HfTaSe4 [P2/m] by DFT-LDA (remark: without LO-TO splitting) → ω_max(Γ) 245 cm^-1
TaAsP [No. 12] by PET-OMat-S (machine-learned potential) (remark: without LO-TO splitting) → ω_max(Γ) 334 cm^-1
GaAlB2N4 [No. 8] by PET-OMat-S+D3(BJ) (machine-learned potential) (remark: without LO-TO splitting) → ω_max(Γ) 1016 cm^-1
PdNiZn2 [No. 47] by DFT (PBE) (remark: without LO-TO splitting) → ω_max(Γ) 220 cm^-1
YScInN3 [No. 44] by DFT (PBE) (remark: without LO-TO splitting) → ω_max(Γ) 516 cm^-1
MoSeTe [No. 160] by DFT-LDA (remark: without LO-TO splitting) → ω_max(Γ) 321 cm^-1
Ga4AlP5 [No. 44] by PET-MAD-S 1.6 (machine-learned potential) (remark: without LO-TO splitting) → ω_max(Γ) 435 cm^-1
FeCoNi2 [Pmmm] by MACE-MPA-0 (machine-learned potential) (remark: without LO-TO splitting) → ω_max(Γ) 258 cm^-1
AuCuSn2 [P-3m1] by PET-OMat-S (machine-learned potential) (remark: without LO-TO splitting) → ω_max(Γ) 201 cm^-1
Cu2WS2Se2 [No. 42] by PBE+D3(BJ) (remark: without LO-TO splitting) → ω_max(Γ) 436 cm^-1
TaNbN2 [No. 187] by PET-OMAD-S (machine-learned potential) (remark: without LO-TO splitting) → ω_max(Γ) 664 cm^-1
GaNbS2Se2 [No. 6] by optB88-vdW (remark: without LO-TO splitting) → ω_max(Γ) 358 cm^-1
TaMoN2 [No. 164] by DFT-LDA (remark: without LO-TO splitting) → ω_max(Γ) 622 cm^-1
SnPt3S8 [No. 164] by PET-OMat-S+D3(BJ) (machine-learned potential) (remark: without LO-TO splitting) → ω_max(Γ) 340 cm^-1
Ti3CoPd2Ge3 [No. 38] by DFT (PBE) (remark: without LO-TO splitting) → ω_max(Γ) 276 cm^-1
PdNi [No. 59] by DFT (PBE) (remark: without LO-TO splitting) → ω_max(Γ) 230 cm^-1
InGaAlN3 [P21] by PET-OMAD-S+D3(BJ) (machine-learned potential) (remark: without LO-TO splitting) → ω_max(Γ) 705 cm^-1
RuCoAl2 [No. 123] by DFT (PBEsol) (remark: without LO-TO splitting) → ω_max(Γ) 387 cm^-1
HfZrN [Pmn21] by PET-OMat-S (machine-learned potential) (remark: without LO-TO splitting) → ω_max(Γ) 502 cm^-1
Fe2CoNi2 [No. 139] by EAM (force field) (remark: without LO-TO splitting) → ω_max(Γ) 290 cm^-1
Ag2CuAl [No. 119] by PET-OMat-S (machine-learned potential) (remark: without LO-TO splitting) → ω_max(Γ) 215 cm^-1
LaTaN2F2 [No. 36] by SevenNet-l3i5 (machine-learned potential) (remark: without LO-TO splitting) → ω_max(Γ) 772 cm^-1
TiNbSi4 [No. 38] by PET-OMat-S (machine-learned potential) (remark: without LO-TO splitting) → ω_max(Γ) 437 cm^-1
In5Sb4Bi [No. 160] by DFT (PBEsol) (remark: without LO-TO splitting) → ω_max(Γ) 176 cm^-1